Computed values

r²SCAN+rVV10 predicts that Ag (metallic silver) (P3̄1m, No. 162) has a bulk elastic modulus of 96 GPa. Experimentally, Ag (fcc, Fm-3m) has a bulk modulus of 100.7 GPa.

DFT (r2SCAN) predicts that LuTi₄C₂O₄ (P2/m, No. 10) has a bulk elastic modulus of 188 GPa.